Relaxed structures from a DFT study of these cases:
- a C dangling bond (backed by three Si, a C adatom over a second-layer C) with added Cl near the interface of SiO2 on the polar faces of 4H-SiC
- a C dangling bond (backed by three Si, a C adatom over a second-layer C) near the interface of SiO2 on the polar faces of 4H-SiC

They can include metastable forms and reference structures, such as a clean host or a free molecule. Learned potentials proposed many of the starting structures, and made any amorphous part.

A periodic cell (C91ClH7O63Si120), relaxed in HSE06:
282
Lattice="11.0972 0 0 -0.4268 11.089 0 -0.8096 0.6209 25.9901" pbc="T T T"
C 4.064 4.624 0.515
C 3.173 7.617 0.634
C 7.968 1.038 0.74
C 4.935 1.626 0.663
C 0.974 5.293 0.732
C 6.159 6.855 0.711
C 8.275 9.022 0.713
C 10.854 0.107 0.777
C 1.891 2.375 0.77
C 10.018 3.045 0.802
C 7.037 3.882 0.786
C 9.187 6.059 0.82
C 0.186 8.282 0.811
C 5.307 9.811 0.793
C 2.321 10.553 0.77
Si 3.631 2.89 1.245
Si 2.757 5.845 1.177
Si 5.741 5.122 1.3
Si 4.88 8.079 1.339
Si 1.899 8.811 1.349
Si 7.037 10.319 1.279
Si 1.463 0.655 1.389
Si 6.601 2.168 1.358
Si 0.611 3.572 1.395
Si 8.741 4.311 1.401
Si -0.221 6.578 1.444
Si 7.857 7.313 1.358
Si 9.985 9.492 1.383
Si 4.037 11.035 1.372
Si 9.637 1.358 1.507
C 2.757 5.838 3.127
C 6.6 2.146 3.241
C 3.626 2.893 3.168
C 5.734 5.106 3.199
C 7.881 7.314 3.238
C 4.883 8.067 3.22
C 1.911 8.8 3.235
C 7.04 10.308 3.195
C 4.04 11.031 3.247
C 1.475 0.663 3.266
C 9.608 1.383 3.339
C 0.626 3.603 3.269
C 8.741 4.351 3.27
C -0.215 6.567 3.294
C 10.005 9.516 3.262
Si 5.316 3.382 3.844
Si 2.348 4.121 3.822
Si 4.454 6.337 3.823
Si 6.597 8.568 3.835
Si 6.177 0.424 3.862
Si 3.191 1.174 3.859
Si 0.217 1.89 3.923
Si 8.304 2.627 3.892
Si 10.452 4.839 3.893
Si 7.443 5.59 3.855
Si 1.505 7.067 3.851
Si 9.587 7.799 3.888
Si 3.613 9.302 3.866
Si 0.625 10.021 3.88
Si 8.731 10.745 3.9
C 5.322 3.378 5.741
C 2.353 4.123 5.731
C 7.45 5.594 5.743
C 4.462 6.342 5.724
C 1.503 7.071 5.743
C 6.597 8.564 5.732
C 6.177 0.414 5.751
C 3.193 1.171 5.758
C 0.209 1.894 5.794
C 8.304 2.628 5.769
C 10.451 4.846 5.768
C 9.592 7.805 5.767
C 3.616 9.302 5.757
C 0.63 10.026 5.771
C 8.731 10.751 5.777
Si 1.491 0.665 6.399
Si 9.587 1.392 6.38
Si 6.593 2.134 6.372
Si 3.623 2.891 6.382
Si 0.65 3.626 6.374
Si 8.736 4.359 6.366
Si 5.737 5.11 6.353
Si 2.773 5.842 6.376
Si -0.206 6.577 6.363
Si 7.872 7.327 6.356
Si 4.893 8.066 6.366
Si 1.917 8.796 6.384
Si 10.018 9.529 6.393
Si 7.022 10.276 6.392
Si 4.046 11.024 6.387
C 9.586 1.39 8.249
C 0.657 3.628 8.248
C 8.74 4.358 8.241
C 5.734 5.115 8.233
C -0.2 6.585 8.235
C 7.87 7.337 8.229
C 1.491 0.67 8.285
C 6.59 2.126 8.252
C 3.626 2.887 8.278
C 2.772 5.844 8.271
C 4.897 8.067 8.26
C 1.919 8.8 8.271
C 10.021 9.538 8.273
C 7.023 10.282 8.281
C 4.046 11.023 8.283
Si 10.052 3.105 8.835
Si 6.997 3.859 8.821
Si 9.173 6.119 8.808
Si 7.884 0.919 8.91
Si 4.893 1.653 8.936
Si 1.925 2.401 8.913
Si 4.044 4.61 8.91
Si 1.066 5.348 8.895
Si 6.173 6.834 8.879
Si 3.2 7.568 8.908
Si 0.21 8.306 8.887
Si 8.306 9.051 8.894
Si 5.319 9.787 8.919
Si 2.345 10.525 8.91
Si -0.652 11.268 8.898
C 10.065 3.094 10.692
C 6.985 3.85 10.665
C 9.174 6.126 10.652
C 7.889 0.927 10.819
C 1.928 2.41 10.814
C 4.05 4.613 10.815
C 1.067 5.346 10.798
C 6.176 6.835 10.774
C 3.205 7.572 10.812
C 0.207 8.306 10.771
C 8.306 9.055 10.787
C 5.321 9.789 10.825
C 2.343 10.529 10.797
C -0.653 11.278 10.787
C 4.892 1.654 10.864
Si 8.736 4.355 11.056
Si 1.487 0.68 11.397
Si 9.6 1.425 11.44
Si 6.617 2.171 11.442
Si 0.623 3.62 11.423
Si 5.782 5.098 11.377
Si 2.777 5.848 11.442
Si -0.241 6.572 11.36
Si 7.895 7.307 11.364
Si 1.91 8.806 11.407
Si 10.025 9.549 11.383
Si 7.031 10.287 11.442
Si 3.616 2.906 11.498
Si 4.912 8.064 11.459
Si 4.035 11.004 11.482
C 8.736 4.334 12.775
C -0.263 6.545 13.249
C 1.491 0.685 13.252
C 5.834 5.092 13.259
C 2.799 5.865 13.345
C 7.917 7.282 13.253
C 1.891 8.805 13.279
C 10.03 9.561 13.251
C 7.029 10.288 13.337
C 9.6 1.444 13.415
C 6.638 2.188 13.374
C 0.587 3.624 13.36
C 4.929 8.059 13.4
C 4.034 10.99 13.409
C 3.601 2.931 13.467
Si 10.24 4.803 13.724
Si 7.657 5.46 13.743
Si 8.385 2.871 13.831
Si 9.614 7.815 13.819
Si 4.568 6.303 13.921
Si 1.435 7.079 13.872
Si 0.629 10.054 13.871
Si 8.743 10.764 13.941
Si 6.182 0.447 13.979
Si 3.17 1.155 13.966
Si 0.238 1.88 13.973
Si 5.373 3.429 13.968
Si 2.253 4.205 14.025
Si 6.675 8.528 13.95
Si 3.564 9.222 14.029
C 8.856 4.454 15.023
H 1.253 7.149 15.316
O 9.557 7.918 15.448
O 4.803 6.163 15.55
O 0.661 10.227 15.512
O 6.076 0.526 15.596
O 2.94 1.033 15.592
O 0.421 1.679 15.631
O 5.567 3.658 15.596
O 1.944 4.505 15.628
O 7.003 8.531 15.579
O 3.318 8.951 15.642
O 8.748 10.471 15.57
Si 8.499 8.952 16.127
Si 1.504 0.559 16.209
Si 5.173 4.92 16.537
Cl 9.197 4.633 16.691
Si 2.365 5.145 17.066
O 2.437 6.759 17.06
Si 3.051 8.26 17.102
Si 6.17 0.801 17.176
H 10.304 2.012 17.165
O 3.831 4.536 17.348
O 7.386 1.824 17.441
O 6.183 5.301 17.735
O 8.746 8.819 17.692
O 4.82 1.499 17.761
O 4.499 8.21 17.798
O 6.005 10.436 17.849
O 1.179 11.495 17.808
O 9.968 1.703 18.011
O 2.042 9.104 18.048
O 1.477 4.64 18.317
Si 8.522 2.133 18.547
Si 5.526 9.109 18.644
Si 1.432 10.322 18.926
O 8.816 6.434 18.964
Si 8.326 7.976 19.004
O 8.464 3.664 19.067
O 6.722 8.123 19.073
Si 4.433 2.246 19.155
O 2.854 2.592 19.26
Si 5.704 5.093 19.313
O 5.314 3.538 19.471
Si 1.791 3.743 19.641
O 0.02 10.025 19.642
H 4.612 5.989 19.681
O 8.183 1.182 19.813
Si 8.474 5.09 19.82
O 4.803 9.599 19.984
O 0.372 3.162 20.159
O 2.45 10.662 20.161
O 4.858 1.202 20.305
O 6.955 5.342 20.319
O 8.984 8.662 20.294
Si 3.994 10.792 20.679
Si -1.004 9.685 20.845
O 2.406 4.613 20.891
O 9.589 4.927 20.972
Si 8.675 1.082 21.338
Si -0.612 3.632 21.369
O 9.317 10.96 21.46
O 9.481 2.433 21.734
O 1.042 6.635 21.777
O -0.19 8.968 22.044
O 7.339 0.885 22.25
Si 1.642 5.19 22.203
O 4.475 10.689 22.224
O 0.406 4.162 22.54
Si 0.213 7.602 22.769
Si 5.598 11.496 23.084
O 9.974 6.802 23.245
O 2.534 5.459 23.524
O 5.223 1.544 23.87
O 1.172 7.896 24.044
O 8.838 4.453 24.128
O 9.768 2.028 24.338
O 4.14 3.687 24.25
O 5.074 5.987 24.325
O 3.948 8.187 24.285
O 6.691 8.224 24.304
O 2.379 10.11 24.349
O 6.133 10.607 24.311
O 2.623 1.579 24.387
O 8.697 10.38 24.361
O -0.002 11.233 24.355
Si 9.595 5.869 24.497
Si 3.686 5.158 24.622
Si 4.078 2.193 24.772
Si 5.324 7.506 24.835
Si 2.45 8.556 24.775
Si 7.31 9.66 24.851
Si 1.498 11.315 24.919
Si 9.632 11.623 24.905
Si 8.803 3.114 25.069
O -0.094 5.657 25.313
O 7.457 2.13 25.355
O 8.555 6.749 25.38
H 1 3.006 25.667
H 6.259 4.492 25.682
H -0.643 8.857 25.707
H 4.467 10.443 25.691
